* non-crystalline Al2O3 with 7.2 surface OH groups per square nanometer, reaction O-H* + MoO2(acac)2 → O-MoO2(acac)* + Hacac (MoO2(acac)2 = bis(acetylacetonato)dioxomolybdenum) at a full inhibitor layer of (dimethylamino)trimethylsilane (bound by SiMe3(NMe2) + H* → SiC3H9* + C2H7N; 2.7 per nm²), less one molecule per cell,, A = 1.11 nm², P = 10 Pa: transition-state theory on optB88-vdW//r2SCAN+rVV10 (remark: not checked against measurements; crowded by its periodic images; one patch of a glass that a learned potential made; the slab has a lower form; with estimated vibrations) Arrhenius activation energy referenced to the adsorbed state at 250 °C 0.97 eV, common logarithm of the forward reaction rate coefficient (per second, from the adsorbed state) at 250 °C 3.7
* clean (001) surface of C54-TiSi2, reaction MoO2Cl2 → MoO2Cl* + Cl* at a full inhibitor layer of ethanol (bound by EtOH → C2H5O* + H*; 5.1 per nm²), A = 1.57 nm², P = 10 Pa: transition-state theory on rev-vdW-DF2//r2SCAN+rVV10 (remark: not checked against measurements; from a constrained structure, not a true saddle; the slab has a lower form; the top may be a constrained point on the way into the layer; with estimated vibrations) Arrhenius activation energy referenced to the adsorbed state at 400 °C 0.48 eV, log10 of the back-reaction rate constant in s⁻¹ at 400 °C 4.7, log10 of the gross forward rate per site in s⁻¹ at 400 °C, not corrected for the reverse reaction -0.8
* bare W(110) slab, reaction C9H13O3Si* + H2 → SiPh(OMe)3 + H* at a full inhibitor layer of trimethoxy(phenyl)silane (bound by SiPh(OMe)3 → SiC9H13O3* + ½ H2; 1.3 per nm²), A = 1.48 nm², P = 10 Pa: transition-state theory on optB88-vdW//r2SCAN+rVV10 (remark: r2SCAN+rVV10 missed its lab check on layers' densities and losses; some of the layer's molecules broke further as it was packed) Arrhenius activation energy referenced to the adsorbed state at 250 °C 0.52 eV, common logarithm of the forward reaction rate coefficient (per second, from the adsorbed state) at 250 °C 6.6, log10 of the back-reaction rate constant in s⁻¹ at 250 °C -0.8, Arrhenius activation energy of the gaseous product's desorption step, 250 °C 3.36 eV, log10[k_des(product) (s⁻¹)] at 250 °C -9.8, log10 of the reactive sticking coefficient at 250 °C -15.1
* bare Cu(111) slab, reaction [C4H9S]* + Cu(hfac)2 → hfac* + [C4H9S]Cu(hfac)* (Cu(hfac)2 = bis(hexafluoroacetylacetonato)copper) at a full inhibitor layer of butanethiol (bound by BuSH → C4H9S* + ½ H2; 6.1 per nm²), A = 1.48 nm², P = 10 Pa: transition-state theory on optB88-vdW//r2SCAN+rVV10 (remark: not checked against measurements; a higher saddle may lie on the way; a surface atom is drawn up, over an unknown barrier; an inhibitor lifts off the surface, over an unknown barrier; from a constrained structure, not a true saddle; includes a rearrangement of the surface; the top may be a constrained point on the way into the layer; with estimated vibrations) Arrhenius activation energy referenced to the adsorbed state at 250 °C 2.10 eV, common logarithm of the forward reaction rate coefficient (per second, from the adsorbed state) at 250 °C -6.2, log10 of the gross forward rate per site in s⁻¹ at 250 °C, not corrected for the reverse reaction -7.6
* bare Pt(111) slab, reaction Ru(dmpd)2 → C14H21Ru* + H* (by C-H scission; Ru(dmpd)2 = bis(2,4-dimethylpentadienyl)ruthenium), A = 1.07 nm², P = 10 Pa: transition-state theory on optB88-vdW//r2SCAN+rVV10 (remark: r2SCAN+rVV10 missed its lab check on sticking probabilities; a higher saddle may lie on the way; its electronic state is in doubt; the adsorbed molecule has a nearly broken bond) Arrhenius activation energy referenced to the adsorbed state at 250 °C 1.12 eV, common logarithm of the forward reaction rate coefficient (per second, from the adsorbed state) at 250 °C 3.0
* bare Ru(10-10) slab, reaction MoO2Cl2 → MoO2Cl* + Cl* at a full inhibitor layer of aniline (bound by aniline → C6H6N* + ½ H2; 3.3 per nm²), less one molecule per cell,, A = 0.92 nm², P = 10 Pa: transition-state theory on rev-vdW-DF2//r2SCAN+rVV10 (remark: not checked against measurements; from a constrained structure, not a true saddle; its electronic state is in doubt; r2SCAN+rVV10's magnetism here may be an artefact; with estimated vibrations) Arrhenius activation energy referenced to the adsorbed state at 400 °C 0.53 eV, common logarithm of the forward reaction rate coefficient (per second, from the adsorbed state) at 400 °C 9.2, log10 of the back-reaction rate constant in s⁻¹ at 400 °C 12.5, log10 of the gross forward rate per site in s⁻¹ at 400 °C, not corrected for the reverse reaction 4.2
* bare Mo(110) slab, reaction Mo(MeCp)(CO)2(NO) → O* + C8H7MoNO2* (Mo(MeCp)(CO)2(NO) = dicarbonyl(methylcyclopentadienyl)(nitrosyl)molybdenum) at a full inhibitor layer of aniline (bound by aniline → C6H6N* + ½ H2; 2.6 per nm²), less one molecule per cell,, A = 1.54 nm², P = 10 Pa: transition-state theory on r2SCAN+rVV10 (remark: not checked against measurements; with estimated vibrations) Arrhenius activation energy referenced to the adsorbed state at 250 °C 0.13 eV, base-10 logarithm of the Arrhenius A factor for reaction from the adsorbed precursor state in s⁻¹ at 250 °C 13.1, common logarithm of the forward reaction rate coefficient (per second, from the adsorbed state) at 250 °C 11.8, log10 of the back-reaction rate constant in s⁻¹ at 250 °C -21.9, log10 of the reactive sticking coefficient at 250 °C 0.0
* amorphous HfO2 with 6.7 OH per nm², reaction Hf(NMe2)4 → HfC8H24N4(H)* (in which the surface's O-H bond parts, with what it took from the surface in brackets; Hf(NMe2)4 = tetrakis(dimethylamido)hafnium) at a full inhibitor layer of octylphosphonic acid (bound by OctPO3H2 + OH* → PC8H17O3* + H* + H2O; 5.0 per nm²), less one molecule per cell,, 1.19 nm² cell, gas at 10 Pa: transition-state theory on ωB97M-V//r2SCAN+rVV10 (remark: not checked against measurements; from a constrained structure, not a true saddle; one patch of a glass that a learned potential made; the reference layer relaxed to a lower form; with estimated vibrations) Arrhenius activation energy referenced to the adsorbed state at 250 °C 3.41 eV, common logarithm of the forward reaction rate coefficient (per second, from the adsorbed state) at 250 °C -23.0, log10 of the reactive sticking coefficient at 250 °C -35.2
* model native oxide of Mo: a-MoO3, 4.1 OH nm⁻², reaction C2H5O* + H2O → EtOH + OH* at a full inhibitor layer of ethanol (bound by EtOH + OH* → C2H5O* + H2O; 3.4 per nm²), A = 1.46 nm², P = 10 Pa: transition-state theory on HSE06-D3(BJ)//r2SCAN+rVV10 (remark: r2SCAN+rVV10 missed its lab check on layers' densities and losses; one patch of a glass that a learned potential made) Arrhenius activation energy referenced to the adsorbed state at 250 °C 0.23 eV, common logarithm of the forward reaction rate coefficient (per second, from the adsorbed state) at 250 °C 9.9, log10 of the reactive sticking coefficient at 250 °C -6.8
* hydroxylated monoclinic ZrO2(-111), with 4.5 bridging OH per nm², carrying the product of O-H* + MoCp2H2 → O-MoH2(C5H5)* + CpH, reaction MoH2(C5H5)* + H2 → MoH3* + CpH, A = 1.33 nm², P = 10 Pa: transition-state theory on optB88-vdW//r2SCAN+rVV10 (remark: not checked against measurements; the saddle covers only part of the step) Arrhenius activation energy referenced to the adsorbed state at 250 °C 0.61 eV, common logarithm of the forward reaction rate coefficient (per second, from the adsorbed state) at 250 °C 4.5, log10 of the back-reaction rate constant in s⁻¹ at 250 °C 10.0, log10 of the reactive sticking coefficient at 250 °C -14.0
* Si(100)-(2×1) with H-Si-Si-H surface dimers (one H per dimer atom), reaction C4H10O3P* + H2 → BuPO3H2 + H* at a full inhibitor layer of butylphosphonic acid (bound by BuPO3H2 + H* → PC4H10O3* + H2; 5.1 per nm²), A = 1.18 nm², P = 10 Pa: transition-state theory on HSE06-D3(BJ)//r2SCAN+rVV10 (remark: r2SCAN+rVV10 missed its lab check on layers' densities and losses; an upper limit; from a constrained structure, not a true saddle; with estimated vibrations) Arrhenius activation energy referenced to the adsorbed state at 250 °C 2.75 eV, common logarithm of the forward reaction rate coefficient (per second, from the adsorbed state) at 250 °C -15.5, log10 of the reactive sticking coefficient at 250 °C -27.8
* non-crystalline SiO2 with 4.1 surface OH groups per square nanometer, reaction O-H* + MoO2Cl2 → O-MoO2Cl* + HCl at a full inhibitor layer of (dimethylamino)dimethyl(3,3,3-trifluoropropyl)silane (bound by SiMe2(C2H4CF3)(NMe2) + H* → SiC5H10F3* + C2H7N; 2.1 per nm²), A = 1.45 nm², P = 10 Pa: transition-state theory on optB88-vdW//r2SCAN+rVV10 (remark: not checked against measurements; an unconfirmed saddle; one patch of a glass that a learned potential made; the slab has a lower form; with estimated vibrations) Arrhenius activation energy referenced to the adsorbed state at 400 °C 0.79 eV, common logarithm of the forward reaction rate coefficient (per second, from the adsorbed state) at 400 °C 5.7, log10 of the back-reaction rate constant in s⁻¹ at 400 °C 11.5, log10 of the reactive sticking coefficient at 400 °C -6.9
* OH-terminated wz-CoO(0001), 5.7 bridge-bonded OH per nm², a model for cobalt's native oxide, reaction [C2H5O]* + Hf(NMe2)4 → NMe2* + [C2H5O]Hf(NMe2)3 (Hf(NMe2)4 = tetrakis(dimethylamido)hafnium) at a full inhibitor layer of ethanol (bound by EtOH + OH* → C2H5O* + H2O; 5.7 per nm²), A = 1.40 nm², P = 10 Pa: transition-state theory on optB88-vdW//r2SCAN+rVV10 (remark: not checked against measurements; an unconfirmed saddle; this method nearly closes the oxide's gap; with estimated vibrations) Arrhenius activation energy referenced to the adsorbed state at 250 °C 2.12 eV, common logarithm of the forward reaction rate coefficient (per second, from the adsorbed state) at 250 °C -10.6, log10 of the reactive sticking coefficient at 250 °C -22.3
* amorphous WO3 with 4.1 OH per nm² (a model of tungsten's native oxide), reaction C2H5O* + H2 → EtOH + H* at a full inhibitor layer of ethanol (bound by EtOH + OH* → C2H5O* + H2O; 3.4 per nm²), 1.46 nm² cell, gas at 10 Pa: transition-state theory on HSE06-D3(BJ)//r2SCAN+rVV10 (remark: r2SCAN+rVV10 missed its lab check on layers' densities and losses; one patch of a glass that a learned potential made) Arrhenius activation energy referenced to the adsorbed state at 250 °C 2.00 eV, common logarithm of the forward reaction rate coefficient (per second, from the adsorbed state) at 250 °C -9.0, log10 of the back-reaction rate constant in s⁻¹ at 250 °C 4.6, log10 of the reactive sticking coefficient at 250 °C -21.4
* a-Si3N4 with an areal density of 4.3 per nm² for NH2 and 4.3 per nm² for NH, reaction [C5H7O2]* + Mo(C6H6)2 → [C5H7O2]Mo(C6H6)* + C6H6 at a full inhibitor layer of acetylacetone (enol) (bound by Hacac + NH2* → C5H7O2* + NH3; 3.4 per nm²), less one molecule per cell,, A = 1.16 nm², P = 10 Pa: transition-state theory on r2SCAN+rVV10 (remark: not checked against measurements; from a constrained structure, not a true saddle; its edge-sharing tetrahedra may be unusually reactive; one patch of a glass that a learned potential made; the slab has a lower form; with estimated vibrations) Arrhenius activation energy referenced to the adsorbed state at 250 °C 1.26 eV, base-10 logarithm of the Arrhenius A factor for reaction from the adsorbed precursor state in s⁻¹ at 250 °C 12.2, common logarithm of the forward reaction rate coefficient (per second, from the adsorbed state) at 250 °C 0.1
* hydroxylated (0001) surface of wurtzite ZnO with 5.6 bridging OH groups per nm², reaction O-H* + Hf(NEtMe)4 → O-Hf(NEtMe)3* + HNEtMe (Hf(NEtMe)4 = tetrakis(ethylmethylamido)hafnium), A = 1.08 nm², P = 10 Pa: transition-state theory on optB88-vdW//r2SCAN+rVV10 (remark: r2SCAN+rVV10 missed its lab check on sticking probabilities; crowded by its periodic images; includes a rearrangement of the surface; other bonds change too; the polar slab has an unscreened field; with estimated vibrations) Arrhenius activation energy referenced to the adsorbed state at 250 °C 0.46 eV, common logarithm of the forward reaction rate coefficient (per second, from the adsorbed state) at 250 °C 9.9